Ru(C6H6)(C4H6)(g) dissociating to Ru(C4H6)(g) and C6H6(g), ligand: butadiene / r2SCAN-D4//ωB97X-D3(BJ) (remark: not checked against measurements) / energy required to break the bond at T = 0 K 3.10 eV